DFT results

Formula & Symmetry & Theory & Remark & Energy per atom referenced to the I-42d structure [meV atom⁻¹] \\
\hline
BeZnS$_{2}$ & Pmc2$_{1}$ & WC & doubtful: it includes the strain energy of another functional's geometry & 12.53 \\
CuInSe2 & P3m1 & revPBE0 & doubtful: it includes the strain energy of another functional's geometry & 76.41 \\
GeS2 & P42/nmc & r2SCAN+rVV10 & - & 25.94 \\
AgGaSe$_{2}$ & P-4m2 & LDA & doubtful: it includes the strain energy of another functional's geometry & 32.54 \\
AgAlSe$_{2}$ & P-4m2 & MS2 & doubtful: it includes the strain energy of another functional's geometry & 35.55 \\
Hg2SSe & P-4m2 & PET-OMat-S (machine-learned potential) & - & 2.33 \\
CdI2-type SiS2 & P-3m1 & rev-vdW-DF2 & - & 56.42 \\
SiSe$_{2}$ & I4/mcm & PET-OMat-S (machine-learned potential) & doubtful: it includes the strain energy of another functional's geometry & -16.84 \\
AgInTe$_{2}$ & P-4m2 & revTPSS & - & 10.08 \\